First-principles data

- the first transition state in the aqueous cleavage of the Si-Si bond of SiH(OSiH3)2-SiH3 (a cluster model of silicon's native oxide) by OH⁻ with N(CH3)4⁺, 3 further explicit waters, etchant at 1 mol/L, its parts already together, associative path; at this point: Si-O forms and H transfer: ωB97M-V/SMD//B3LYP-D4 bond order (Wiberg) of the Si–Si linkage to the departing fragment 0.93, central Si atomic charge (IAO) 1.19 e, IAO charge on the leaving Si 0.34 e, Wiberg bond index of the forming Si–O bond 0.11
- HfB2 [P6/mmm], AlB2-type structure, in tension along [0001], other stresses relaxed: r2SCAN meta-GGA transverse strain ε_[21̄1̄0] under an applied tensile strain of 30% -3.0 %, transverse strain ε_[21̄1̄0] under an applied tensile strain of 32.5% -3.1 %, transverse strain ε_[21̄1̄0] under an applied tensile strain of 35% -3.2 %, transverse strain ε_[21̄1̄0] under an applied tensile strain of 37.5% -3.3 %, transverse strain ε_[21̄1̄0] under an applied tensile strain of 40% -3.4 %
- a 5-atom Rh cluster on TiN(111), with a full layer of NH in the places of the next N, lowest form found, unreacted with the surface: GGA-PBEsol (remark: the same calculation in r2SCAN+rVV10 missed its lab check; a much lower form counts as reacted only by a slightly stretched bond; rests on an intact structure that is metastable against reacting with the surface; an idealized termination) energy required to detach a single atom from the cluster onto the bare surface as an isolated adatom 1.09 eV
- CH₃CH₂OH adsorbate on Rh(111) precovered with acetylacetonate (acac) at an areal density of 1.9 nm⁻², 1.57 nm² cell, acac: acetylacetonate: r2SCAN+rVV10//rev-vdW-DF2 (remark: the same calculation in rev-vdW-DF2 missed its lab check on clean surfaces; the slab's lower magnetic state isn't used) adsorbate binding energy (negative = attractive) -1.12 eV
- monoclinic HfO₂ [P2₁/c], titanium–yttrium defect pair (TiHf–YHf), in its lowest form at each charge: r2SCAN meta-GGA (remark: the pair may not be bound; its two charges lie on unlike sites or axes; one charge would lose its carrier to a band; not checked against measurements) charge-state transition level (2-/3-) referenced to the VBM 4.67 eV, shift per unit pressure of the (-2/-3) defect level measured from the valence band edge, E_T − E_V 35 meV/GPa, d(E_C − E_T)/dp, -2/-3 level -30 meV/GPa
- sinoite (Si₂N₂O), nitrogen–vacancy defect pair (NO–VO), in its lowest form at each charge: DD-r2SCAN (remark: not checked against measurements) relaxation volume in charge state -1 with the Fermi level at the valence band maximum -5.0 Å³, V_rel (q = -1, E_F = CBM) -15.1 Å³, slope of defect formation energy vs. (001) biaxial tensile strain, charge state -1, Fermi level at VBM 129 meV/%, strain coefficient of the formation energy for uniaxial stress along [100], tension positive, charge state q = -1, E_F = VBM 72 meV/%
- O vacancy filled by one H in amorphous Al-Sn-Zn oxide, Al:Sn:Zn atomic ratio 1:2:4, 6 sampled sites that can trap electrons, Fermi level at the conduction band minimum: HSE06 (relaxed in HSE06) (remark: a learned potential made the glass; not checked against measurements) proportion of sites with equilibrium charge state +1 83 %, proportion of sites with equilibrium charge state -1 17 %
- the reaction MoO(HCl)(NH)* → MoO(NH)* + HCl* on Mo/N-terminated β-Mo2N(001): harmonic transition-state theory on RPBE//rev-vdW-DF2 (remark: the program warned about an electronic state; no saddle was found on the path) log10 k_fwd (s⁻¹) at 200 °C 12.9, log10 k_fwd (s⁻¹) at 300 °C 13.1, log10 k_fwd (s⁻¹) at 400 °C 13.1, 300 °C reverse rate constant per site at unit coverages, log10(k/s⁻¹) 13.1